According to r2SCAN-D4/SMD//B3LYP-D4, the aqueous reaction in which HO2⁻, keeping its O-O bond, cleaves the Ti-N bond of TiF3-NH2, modelling the oxidized surface of a nitride of Ti (3 additional explicit waters, etchant concentration 1 mol L⁻¹, via initial coordination of the entering ligand to the metal, not the lowest route located) (remark: this method missed its lab check; the metal has fewer neighbors than in many solids, so may react far more easily than its film; the metal may hold too few waters; ωB97M-V's barriers on metals are below measured ones) has a Gibbs free energy barrier at 25 °C (largest rise from the reactants or any preceding minimum) of 32.3 kJ/mol. According to ωB97M-V/C-PCM//B3LYP-D4, Si–N bond scission by N(CH3)4⁺/OH⁻ in water for the Si(NH2)(OH)2-NHSiH3 cluster model of silicon nitride (3 additional explicit water molecules, 1 M preassociated etchant, alternative associative pathway, not the lowest path found) (remark: this method missed its lab check; ωB97M-V's Si-N barriers are far below those from measured etch rates) has a Gibbs free energy barrier at 25 °C (largest rise from the reactants or any preceding minimum) of 66.2 kJ/mol. According to LC-ωPBE-D3(BJ)/SMD//B3LYP-D4, aqueous-phase scission of the hafnium–oxygen bond in HfF3-OHf(OH)3 (a molecular model for HfO2) by the F⁻ ion (3 additional explicit waters, etchant concentration 1 mol L⁻¹, via initial coordination of the entering ligand to the metal, not the lowest route located) (remark: this method missed its lab check; the metal has fewer neighbors than in many solids, so may react far more easily than its film; the metal may hold too few waters; ωB97M-V's barriers on metals are below measured ones; forms with a further bridge, which can be much lower, were left out) has a Gibbs free energy barrier at 25 °C (largest rise from the reactants or any preceding minimum) of 72.7 kJ/mol. According to PBE0-D3(BJ)/SMD//B3LYP-D4, germanium–germanium bond cleavage of Ge(GeH3)2(OH)–GeH3 by HF with H3O⁺ in water, modelling germanium (associative route in 1 M pre-associated etchant with 3 extra explicit solvent waters) (remark: this method missed its lab check; ωB97M-V's barriers for Ge and SiGe are far above those from measured etch rates) has a Gibbs free energy barrier at 25 °C (largest rise from the reactants or any preceding minimum) of 150.4 kJ/mol and a decadic logarithm of the Eyring–Polanyi rate per bond in s⁻¹ at 25 °C with the pre-formed etchant complex at 1 mol dm⁻³ of -13.6. According to r2SCAN-D4/SMD//B3LYP-D4, the aqueous oxidation of the In-As bond of In(OH)2(H2O)-AsH2 (a cluster model of InAs) by Br2 (3 further explicit waters, etchant at 1 mol/L, multistep oxidation) (remark: this method missed its lab check; rough, as its top isn't a saddle; the metal has fewer neighbors than in many solids, so may react far more easily than its film; the metal may hold too few waters; ωB97M-V's barriers on metals are below measured ones) has a Gibbs free energy barrier at 25 °C (largest rise from the reactants or any preceding minimum) of 1.9 kJ/mol and a log10(k_Eyring/s⁻¹) per bond at 25 °C with 1 mol/L etchant of 12.5. According to ωB97M-V/C-PCM//B3LYP-D4, the aqueous cleavage of the Ge-Ge bond of GeH2-Ge on an edge of a ten-atom cage cut from germanium and capped with H, as on a (100) face (a cluster model of germanium) by water (direct mechanism in pure water, no adduct, 3 extra explicit H2O) (remark: this method missed its lab check; rough, as its top isn't a saddle; ωB97M-V's barriers for Ge and SiGe are far above those from measured etch rates) has a Gibbs free energy barrier at 25 °C (largest rise from the reactants or any preceding minimum) of 174.3 kJ/mol and a log10 of the Eyring rate constant per bond (s⁻¹) in pure water at 25 °C of -17.8. According to ωB97M-V/SMD//B3LYP-D4, H3PO4-mediated Zr–O bond scission in the ZrO2 model cluster Zr(OH)3-OZr(OH)3 in water (plus 3 explicit H2O, etchant conc. 1 M, route beginning with attachment of the incoming group to the metal) (remark: this method missed its lab check; the metal has fewer neighbors than in many solids, so may react far more easily than its film; the metal may hold too few waters; ωB97M-V's barriers on metals are below measured ones; forms with a further bridge, which can be much lower, were left out) has a maximum Gibbs energy rise from the reactants or any on- or off-path minimum to a later transition state at 25 °C of 54.5 kJ/mol and a log10(k_Eyring/s⁻¹) per bond at 25 °C with 1 mol/L etchant of 3.2. At the ωB97M-V/SMD//B3LYP-D4 level, the combined attack of HF and H3O⁺ on a SiH2(OH)-GeH3 cluster representing SiGe with Si–Ge bond rupture in aqueous medium (associative route in 1 M pre-associated etchant with 3 extra explicit solvent waters) (remark: this method missed its lab check; ωB97M-V's barriers for Ge and SiGe are far above those from measured etch rates) shows a Gibbs free energy barrier at 25 °C (largest rise from the reactants or any preceding minimum) of 83.8 kJ/mol and a decadic logarithm of the Eyring–Polanyi rate per bond in s⁻¹ at 25 °C with the pre-formed etchant complex at 1 mol dm⁻³ of -1.9.